Calculated properties

| formula | symmetry | system | theory | remark | highest zone-center phonon [cm-1] |
|---|---|---|---|---|---|
| MgCu$_2$Te$_2$ | R$\bar{3}$m, no. 166 | - | DFT-PBEsol | without LO-TO splitting | 283 |
| CsBrF$_2$ | R$\bar{3}$m, no. 166 | -1.5% (0001) biaxial strain | DFT-r2SCAN | without LO-TO splitting | 447 |
| TaRhPt | P6$_3$/mmc, no. 194 | - | PET-OMat-S (machine-learned potential) | without LO-TO splitting | 207 |
| gamma-TiAl | P4/mmm | +1.2% shear strain between [001] and [110] | DFT-PBEsol | without LO-TO splitting | 312 |
| InGaTe$_3$ | Cmc2$_1$, no. 36 | - | rVV10 | without LO-TO splitting | 209 |
| KAg$_2$PSe$_4$ | I$\bar{4}$2m, no. 121 | cell parameters taken from KAg$_2$PS$_4$ | DFT-PBEsol | without LO-TO splitting | 455 |
| Y$_3$Au$_2$In | P4/mmm, no. 123 | +1% (100) biaxial strain | DFT-r2SCAN | without LO-TO splitting | 164 |
| TiRuIrGa | F$\bar{4}$3m, no. 216 | - | DFT-r2SCAN | without LO-TO splitting | 257 |